DFT results

DFT (PBEsol) predicts that the point defect Hg_{Al} in BaAlBO3F2 in P-62c, No. 190 (substituted fraction x = 1/6) has a net spin magnetic moment per cell of 1 μ_B and a highest spin moment of any atom of 0.123 μ_B.
SG4 gives BeMg3S4 in I-42m a CBM effective mass of 0.44 m₀.
TM gives RuIr2NiAl4 in P4mm, No. 99 a density of states within about 0.4 eV of the Fermi energy of 0.261 states/eV per atom.
DFT (r2SCAN) predicts that InB4Sb5 in Imm2, No. 44 has a lattice parameter along the a axis of 3.834 Å, a unit-cell edge length b of 19.64 Å, a c lattice constant of 5.524 Å, a theoretical density of 6.123 g/cm3, a ⟨dNN⟩ of 2.340 Å and a shortest interatomic distance d_min of 2.281 Å.
MVS predicts that the (101) surface of SrRhGa in P4/nmm (15.0 Å film) has a WF of 3.72 eV.
optB88-vdW gives CuAgIn2Sn2Se8 in Imm2 (remark: doubtful: it includes the strain energy of another functional's geometry) a ΔE_mix vs. Imma CuInSnSe4 and Imma AgInSnSe4 of 5.733 meV/atom.
hybrid DFT (HSE06) gives the neutral point defect v_{Ag} in RbKAgP in P21/m, No. 11 (32-atom cell, chemical potentials of the pure elements) (remark: doubtful: it includes the strain energy of another functional's geometry) a ΔEf of 1.82 eV.
DFT (r2SCAN) gives the point defect Te_{Br} (2-fold site) in potassium tribromide in R-3m, No. 166 (substituted fraction x = 1/24) a calculated largest eigenvalue gap in the neighborhood of the Fermi level of 0.824 eV and a calculated E_gap (HOMO-LUMO) of 0.000 eV.
DFT (LDA) gives TiRe2S3Se3 in Cm, No. 8 an atomic volume of 18.1 Å^3/atom.
DFT (r2SCAN) predicts that the point defect Mg_{In} in ZrIn6 in Fm-3m, No. 225 (substituted fraction x = 1/24) has a ΔE_sub of -0.38 eV.
DFT (r2SCAN) gives the point defect Zr_{Ti} in TiNb6Ga in Amm2, No. 38 (substituted fraction x = 1/4) a lattice parameter along the a axis of 3.384 Å, a unit-cell edge length b of 9.124 Å, a c lattice constant of 9.184 Å, a ⟨d⟩ from the doped site to its 14 NNs of 3.074 Å and a lattice volume change on a per-atom basis of 1.020 %.
BLYP gives the point defect Rh_{Sn} in orthorhombic tin monosulfide in Pnma, No. 62 (substituted fraction x = 1/16) (remark: doubtful: it includes the strain energy of another functional's geometry) a ΔE_sub of 1.81 eV.
DFT (LDA) predicts that Ti2Ir6B in Fm-3m, No. 225 has a density of states within about 0.4 eV of the Fermi energy of 0.397 states/eV per atom.
hybrid DFT (HSE06) predicts that Ge substituting for O in alpha-quartz SiO2 in P3221 (1 in 18) has a ⟨d⟩ from the doped site to its 2 NNs of 2.386 Å and a lattice volume change on a per-atom basis of 5.327 %.
DFT (PBEsol) predicts that Rb4KF5 in I4/m has a calculated largest eigenvalue gap in the neighborhood of the Fermi level of 5.681 eV and a calculated E_gap (HOMO-LUMO) of 5.681 eV.
vdW-DF2 gives an Y6FeSn2(10-10) slab in P-62m, No. 189 (t_film = 13.9 Å) a total magnetic moment per atom of 0.02 Bohr magnetons per atom.
DFT (PBEsol) predicts that the neutral point defect La_{Ga} (site 2 of 3) in La2Ir3AgGa4 in P-4m2, No. 115 (supercell of 30 atoms) has a density of states within about 0.4 eV of the Fermi energy of 0.624 states/eV per atom.
DFT (r2SCAN) gives Ba2ZnPAs in P21/m, No. 11 a calculated band-gap energy of 0.71 eV.
DFT (r2SCAN) gives a (100)-oriented slab of CdCoOS (thickness ≈ 11 Å, indices referred to the ordered cell, Zn substituted for the outermost Cd) (remark: doubtful: the cells may differ in a second way, such as a distortion that only some of them made, so their differences needn't come from the stated change) a WF of 5.24 eV.
SG4 gives Co2NiPtB4 in Cm, No. 8 an atomic volume of 8.4 Å^3/atom.
DFT (r2SCAN) predicts that a lanthanum lutetium oxide(11-20) slab in P3m1, No. 156 (t_film = 3.7 Å) has a ⟨dNN⟩ of 2.151 Å, a film thickness measured between the outermost atomic centers of 2.582 Å and a shortest interatomic distance d_min of 2.110 Å.
HSEsol gives a Ba5AgZn4(101) slab in P4/mmm, No. 123 (t_film = 11.8 Å) (remark: doubtful: it includes the strain energy of another functional's geometry) a specific surface energy of 0.59 J m-2.
DFT (r2SCAN) gives the point defect P_{Se} in Cd2Zn2S3Se in P2, No. 3 (substituted fraction x = 1/4) a lattice parameter along the a axis of 7.991 Å, a unit-cell edge length b of 5.691 Å, a c lattice constant of 8.972 Å, a ⟨d⟩ from the doped site to its 4 NNs of 2.398 Å and a lattice volume change on a per-atom basis of -0.816 %.
hybrid DFT (HSE06) predicts that Ge substituting for O (site 1 of 3) in beta-Y2Si2O7 in C2/m (1 in 21) has a calculated largest eigenvalue gap in the neighborhood of the Fermi level of 3.176 eV and a calculated E_gap (HOMO-LUMO) of 2.214 eV.
hybrid DFT (HSE06) gives Mg3BeC2 in Pn-3m, No. 224 (remark: doubtful: the cell and its end members may not have kept one structure) a ΔE_mix vs. Fm-3m Mg2C and Fm-3m Be2C of 252.9 meV/atom.
hybrid DFT (HSE06) gives the neutral point defect H_{i} in Mg3MoO6 in R-3, No. 148 (supercell of 40 atoms) a calculated largest eigenvalue gap in the neighborhood of the Fermi level of 2.563 eV, a calculated E_gap (HOMO-LUMO) of 1.476 eV and a net spin magnetic moment per cell of 1 μ_B.
GW (G₀W₀@r²SCAN) predicts that Cs2CdPb in Cmcm, No. 63 has a calculated band-gap energy of 0.80 eV.
PET-OMat-S (machine-learned potential) predicts that Ca2Pd6Si in R-3m, No. 166 (remark: doubtful) has a K0 of 105 GPa.
rev-vdW-DF2 gives Na2PtI6 in R-3 a lattice parameter along the a axis of 7.617 Å, a c lattice constant of 18.85 Å, a theoretical density of 5.273 g/cm3, a ⟨dNN⟩ of 2.819 Å and a mean interlayer spacing ⟨d⟩ of 6.282 Å.
GAM predicts that the (11-20) surface of Zr2Ga in P63/mmc (9.6 Å film) has a WF of 3.84 eV.
hybrid DFT (HSE06) gives TiTa3O6 in R-3 a calculated largest eigenvalue gap in the neighborhood of the Fermi level of 1.266 eV and a calculated E_gap (HOMO-LUMO) of 1.266 eV.
PET-OMAD-S (machine-learned potential) gives a CaMgAgGa(110) slab in F-43m, No. 216 (t_film = 9.8 Å) a specific surface energy of 0.64 J m-2.